Computed values

Task: estimate the PBEsol on r2SCAN+rVV10 geometries result for an unsupported (100) nanosheet of 2 cation layers taken from the Pbcn polymorph of GeO2 (isostructural with α-PbO2) (indexed on a 4.3 × 5.3 × 4.8 Å cell, bare) (remark: not checked against measurements).
Answer: energy of the parent bulk crystal relative to bulk rutile (P42/mnm) 98.0 meV per cation

Q: What does LDA on PBEsol geometries give for amorphous Nb3Al (melt-quenched) (remark: not fully relaxed; a learned potential made the glass)?
A: The total DOS per atom at the Fermi energy is 0.87 states/(eV atom) and the energy above the Pm-3n crystal is 0.203 eV/atom.

Q: What does r2SCAN give for Si-doped GaSb (F-43m, 6.25% of Sb sites substituted, 1.1×10²¹ cm⁻³) (periodic array of neutral dopants, at the undoped r2SCAN+rVV10 lattice, no spin-orbit coupling) (remark: not checked against measurements)?
A: The L-valley energy relative to the conduction band minimum in the undoped host is 0.195 eV, the doping-induced change in the conduction valley offset EL − Ec is -0.020 eV, the undoped-host conduction valley offset from the CBM at 0.81 along Γ→X is 0.559 eV and the Δ-valley shift with respect to the CB edge due to doping (valley at 0.81 of Γ→X) is -0.030 eV.

Q: What does HSE06 give for Ge incorporated on the Zr sublattice next to Ge incorporated on the Zr sublattice in monoclinic ZrO2 [P21/c] (charge -1, spin 1/2, about C1 symmetry, nucleus: Zr with 7 O at 2.05 to 2.27 Å, 3.64 Å from the atom with the most spin) (remark: this charge is never the stable one; the isotropic part is numerically unsure by about 3 MHz; the isotropic part lacks core polarization)?
A: The ⁹¹Zr principal hyperfine coupling constant of smallest magnitude is -4.66 MHz, the ⁹¹Zr hyperfine interaction tensor eigenvalue of second-largest magnitude is -5.15 MHz and the A(⁹¹Zr) principal value (largest in magnitude) is -8.53 MHz.

Task: estimate the HSE06 on r2SCAN geometries result for an O atom (bonded to 2 In and 2 Zn; 3.27 Å from the defect) at an O vacancy holding two H (charge +2; as one H on metal and a hydroxyl; the missing O was bonded to 1 Ga and 3 Zn; nearest metals Zn at 1.9 Å, Zn at 2.0 Å, Zn at 2.3 Å, Ga at 3.1 Å and Zn at 3.4 Å) in amorphous oxide with a metal composition of In:Ga:Zn = 2:1:3 (remark: such values missed their lab check; a learned potential made the glass).
Answer: ¹⁷O quadrupolar coupling constant C_Q 1.55 MHz

Q: What does HSE06 give for Sc incorporated on the Ga sublattice next to Li incorporated on the Ga sublattice in GaN (charge 0, spin 1, about Cs symmetry, nucleus: N with 2 Ga at 1.89 Å, 1 Li at 1.94 Å and 1 Sc at 2.02 Å, 3.29 Å from the atom with the most spin)?
A: The isotropic hyperfine parameter A_iso of ¹⁴N is 3.87 MHz, the ¹⁴N anisotropic hyperfine constant b (A∥ = a + 2b) is 2.15 MHz, the ¹⁴N nuclear quadrupole coupling constant is 1.67 MHz, the asymmetry parameter η is 0.69, the net spin within the atom's Voronoi cell is 0.099 electrons and the site-projected net spin of s character (PAW sphere) is 0.004 electrons.

Q: What does r2SCAN molecular dynamics give for one impact of a neutral 25 eV Ar atom on bare TiN(100) surface (incident along the normal, aimed at a point 0.1 Å from the highest atom, which is N, on a line that passes 0.10 Å from N at the top and 0.10 Å from Ti 2.2 Å below the top, slab at 0 K) (remark: not checked against measurements; one trajectory, not a mean)?
A: The kinetic energy of the scattered Ar is 4.41 eV, the ratio of outgoing to incoming kinetic energy for scattered argon is 17.6 %, the Ar reflection angle (from the surface normal) is 20 degrees and the scattering angle θ of reflected argon (from the direction of incidence) is 160 degrees.

Task: estimate the HSE06 on r2SCAN geometries result for an O atom (bonded to 2 In, 1 Ga and 1 Zn at 1.95 to 2.30 Å) (the lower in coupling of 2 such) in amorphous oxide with a metal composition of In:Ga:Zn = 2:1:1 (defect-free, quenched sample 8) (remark: such values missed their lab check; a learned potential made the glass; the sign means little, as η is near 1).
Answer: ¹⁷O quadrupolar coupling constant C_Q -2.07 MHz

Q: What does LAK ΔSCF on r2SCAN geometries give for a Zn atom (neighbours O at 2.02, 2.03, 2.04, 2.07 and 2.16 Å; nearest metal Ga at 2.92 Å) in a-Ga-Zn-O (cation ratio Ga:Zn = 5:1) (defect-free, quenched sample 7) (remark: not checked against measurements; a learned potential made the glass)?
A: The core-electron binding energy shift ΔCEBE of Zn 2p from the Zn mean in the defect-free film is 0.01 eV.

Task: estimate the r2SCAN-D4//rev-vdW-DF2 result for solid Pt(C8H8NO)2 (C8H8NO has SMILES CC([O-])=Cc1ccccn1) (molecular crystal, space group P21/c, 2 formula units per primitive cell, hypothetical packing copied from the Pd analogue) (remark: the same calculation in rev-vdW-DF2 missed its lab check on differences between like compounds; melting and decomposition are ignored; this method overstates metal-organics' vapor pressures, on average over tenfold).
Answer: log₁₀[p_vap(25 °C)/Pa] -7.0, log₁₀[p_vap(175 °C)/Pa] 1.3, log₁₀[p_vap(225 °C)/Pa] 2.9, log₁₀[p_vap(275 °C)/Pa] 4.2 and equilibrium sublimation temperature at p = 1 Torr 474 K

Task: estimate the HSE06-D3(BJ)//r2SCAN+rVV10 result for the reaction ZnI* + Cl* + HI(g) → ZnI2* + HCl(g) at a top Zn atom (originally bonded to 4 Cl) on (100) crystal face of the δ form of ZnCl2 (1.82 nm² cell) (remark: not checked against measurements).
Answer: energy change on ligand uptake -0.30 eV

Q: What does HSE06 give for C on La's site in hexagonal La2O3 [P-3m1] (net spin 2 μB at charge +3 and 1 μB at charge +2) (remark: the same atoms are lower as another defect; the host also self-traps holes; such energies were too low in their lab check)?
A: The vertical absorption energy for exciting a valence band electron to the defect at charge +3 is 1.68 eV.

Q: What does HSE06 on r2SCAN geometries give for an O atom (bonded to 2 Ga and 1 Zn; 2.88 Å from the defect) at an O vacancy (charge 0; the missing O was bonded to 2 Ga and 1 Zn; nearest metals Ga at 1.5 Å, Ga at 1.6 Å, Zn at 1.6 Å, Zn at 3.7 Å and Ga at 3.8 Å) in amorphous Ga-Zn oxide (Ga:Zn = 2:1) (remark: such values missed their lab check; a learned potential made the glass)?
A: The ¹⁷O quadrupolar coupling constant C_Q is 6.26 MHz.

Task: estimate the r2SCAN on HSE06 geometries result for Si incorporated on the Al sublattice next to C incorporated on the O sublattice in alpha-Al2O3 (charge +2, spin 1/2, about C1 symmetry, nucleus: O with 4 Al at 1.86 to 2.12 Å, 2.53 Å from the atom with the most spin) (remark: in a test radical the isotropic part was over 25% off the all-electron value).
Answer: ¹⁷O Fermi contact term -26.4 MHz and axial component of the ¹⁷O hyperfine tensor, (A∥ − A_iso)/2 -9.29 MHz

Q: What does r2SCAN give for a Ga dangling bond (backed by three N) near the interface of SiO2 on the polar faces of GaN (0.7 Å into the GaN from interface 1, the Ga face, (0001), of GaN against SiO2, total charge 0, reaction: among the atoms of Ga-H + HF, a step that breaks Ga-H and F-H and forms Ga-F, Ga-H and H-H) (remark: one path at one site in one model; an end point may not be fully relaxed; the path dips below its start; the path dips below its end; not checked against measurements)?
A: The ΔE = E_final − E_initial is 0.08 eV.

Task: estimate the PBEsol result for C-substituted perovskite CaTiO3 (1 C on Ti sites per 8 formula units) (stress-free, space group P1, pseudocubic axes a ≤ b ≤ c) (remark: the same calculation in r2SCAN+rVV10 missed its lab check; the cell is polar, so this may be a frozen ferroelectric's response).
Answer: soft TO mode frequency for E ∥ a 94 cm-1, frequency of the b-polarised soft phonon 110 cm-1, wavenumber of the soft transverse optical phonon polarised along c 83 cm-1, a-axis soft-mode contribution normalized to the a-axis ionic dielectric constant 0.17, soft-mode dielectric strength normalised to the sum over all polar phonons (E ∥ b) 0.24 and c-axis soft-mode contribution normalized to the c-axis ionic dielectric constant 0.27

Q: What does rev-vdW-DF2 give for the conversion of adsorbed Mo(acac)3 into adsorbed Mo(CH3C(O)CC(CH3)O)(acac)2 plus adsorbed H on Mo(110) covered beforehand with 24.0 B per nm² (1.75 nm² cell, acac: acetylacetonate) (remark: the search may have missed a lower arrangement of the layer)?
A: The C-H bond length in the transition state (breaking bond) is 1.57 angstrom, the magnitude of the TS imaginary frequency with the slab atoms held fixed is 1315 cm-1, the q_ads(TS), net Bader charge is -1.22 e and the change in forward activation energy on including zero-point energy is -0.19 eV.

Task: estimate the r2SCAN-D4//ωB97X-D3(BJ) result for the gas-phase dissociative electron attachment e⁻ + WHEt5 → WHEt4 + C2H5⁻ (remark: not checked against measurements).
Answer: thermodynamic threshold energy at 0 K 1.83 eV

Task: estimate the r2SCAN ΔSCF on r2SCAN+rVV10 geometries result for a Mo atom (bonded to 5 Cl, and to 4 Ta of the surface) of intact adsorbed MoCl5 on clean Ta(110) (coverage 0.81 per nm²) (remark: its lab check passed, but had no case like this; its calibration, in a metal, may not carry over; at best metastable, as a reacted form is lower; less sure for a transition metal in a compound).
Answer: Mo 3d5/2 core-level binding energy (CLBE, Fermi-level reference, aligned to one measured peak) 227.67 eV

Task: estimate the transition-state theory on rev-vdW-DF2//r2SCAN+rVV10 result for the reaction O-Al(iBu)2* + H → O-Al(iBu)* + isobutane (ligand's removal by a hydrogen atom; following O-H* + Al(iBu)3 → O-Al(iBu)2* + isobutane; the grafted Al is bonded to one O and one OH of the surface) on hydroxylated α-cristobalite SiO2(101) (single silanols, 4.9 OH/nm²) (1.63 nm² cell) (remark: not checked against measurements; a lower path may exist).
Answer: base-10 logarithm of the forward reaction rate (s⁻¹ per vacant site) for the gaseous reactant at 1 Torr and 100 °C -2.5, base-10 logarithm of the forward reaction rate (s⁻¹ per vacant site) for the gaseous reactant at 1 Torr and 200 °C -1.0, base-10 logarithm of the forward reaction rate (s⁻¹ per vacant site) for the gaseous reactant at 1 Torr and 300 °C 0.0, base-10 logarithm of the forward reaction rate (s⁻¹ per vacant site) for the gaseous reactant at 1 Torr and 400 °C 0.6 and lg(k/s⁻¹) for passage over the barrier from the adsorbed state at 100 °C 3.3

Q: What does HSE06 give for N on O's site near the interface of SiO2 on the polar faces of Al0.25Ga0.75N (2.5 Å into the amorphous SiO2 from interface 2, the N face, (000-1), of Al0.25Ga0.75N against SiO2, at a site bonded to 2 Si) (remark: one site in one model; includes a wider rearrangement of the stack; not converged with the cell's size; this method missed its lab check)?
A: The trap energy ET − EV for the +2/+1 transition, with respect to the a-SiO2 valence band is 1.76 eV and the E_CBM(a-SiO2) − ε(+2/+1) is 5.71 eV.

Q: What does DD-PBE0 on HSE06 geometries give for vanadium incorporated on the Hf sublattice in hafnon (HfSiO4) (charge -2, spin 3/2, about C2v symmetry, nucleus: Si with 4 O at 1.61 to 1.63 Å, 2.73 Å from the atom with the most spin)?
A: The net spin within the atom's Voronoi cell is 0.001 electrons.

Task: estimate the harmonic transition-state theory on rev-vdW-DF2 result for the reaction Ir(cod)(Cp)* → Ir(cyclo[CCH2CH2CHCHCH2CH2CH])(Cp)* + H* on Ir(211) precovered with 5.5 H per nm² (1.82 nm² cell, cod: 1,5-cyclooctadiene) (remark: this method missed its lab check on clean surfaces' barriers; an adsorbate's ring lies on the surface, and has nearly left its metal; the barrier may be far too high, as the path may not begin at the reactant's lowest pose; may be too fast, as any rise to the separated fragments isn't counted).
Answer: 200 °C forward rate constant, log10(k/s⁻¹) 8.2, 300 °C forward rate constant, log10(k/s⁻¹) 8.9 and 400 °C forward rate constant, log10(k/s⁻¹) 9.5

Q: What does LAK ΔSCF on r2SCAN geometries give for a Ga atom (neighbours O at 1.85, 1.87 and 1.87 Å; H at 1.60 Å; nearest metal Ga at 3.08 Å; 1.6 Å from the defect) at an O vacancy holding two H (charge 0; as two H on metals; the missing O was bonded to 3 Ga; nearest metals Ga at 1.7 Å, Ga at 2.1 Å, Ga at 2.9 Å, Ga at 3.2 Å and Ga at 3.5 Å) in amorphous Ga2O3 (remark: not checked against measurements; a learned potential made the glass)?
A: The core-electron binding energy shift ΔCEBE of Ga 2p from the Ga mean in the defect-free film is 0.44 eV.